DFT results

Q: What does r²SCAN give for MgAs2O6 (C2/m, No. 12)?
A: The CBM effective mass is 0.45 mₑ.

Task: estimate the HISS result for MgBiO3 (R-3, No. 148).
Answer: CBM effective mass 0.63 mₑ

Q: What does r²SCAN give for Ba2MgP2 (Cmc21)?
A: The CBM effective mass is 0.47 mₑ.

Task: estimate the HISS result for ScTiNO2 (I212121).
Answer: CBM effective mass 0.68 mₑ

Task: estimate the r²SCAN result for Ca3BeN2O (P4/mmm).
Answer: CBM effective mass 0.38 mₑ

Q: What does r2SCAN+D4+SOC give for Cu2ZnSiS2Te2 (C2)?
A: The CBM effective mass is 0.17 mₑ.

Q: What does BEEF-vdW give for GaNbO4 (F-43m)?
A: The CBM effective mass is 0.80 mₑ.

Task: estimate the optB88-vdW result for Fr2Tl3InCl6 (Amm2).
Answer: CBM effective mass 0.63 mₑ

Q: What does PBEsol give for In2Ga2AlAs5 (I-4m2, No. 119) (remark: doubtful: the gap is so narrow that the bands may be inverted)?
A: The CBM effective mass is 0.02 mₑ.

Task: estimate the MS2 result for SrPbF6 (P312, No. 149).
Answer: CBM effective mass 0.99 mₑ

Q: What does BLYP give for Pb3CdSeTe3 (Amm2, No. 38) (remark: doubtful: it relaxed to a cell whose proportions differ from the given one's by over 8%)?
A: The CBM effective mass is 0.24 mₑ.

Q: What does r²SCAN give for KCdSbBrCl5 (P1, No. 1) (remark: doubtful)?
A: The CBM effective mass is 1.15 mₑ.

Task: estimate the PBEsol result for Cd2PtO4 (Pbam).
Answer: CBM effective mass 0.26 mₑ

Task: estimate the PBEsol result for Y2InAlS6 (R3, No. 146) (remark: doubtful).
Answer: CBM effective mass 0.72 mₑ

Q: What does LDA give for KPbIrH6 (P3m1)?
A: The CBM effective mass is 0.69 mₑ.

Q: What does vdW-DF2 give for GaB2N2P (I-4m2)?
A: The CBM effective mass is 0.45 mₑ.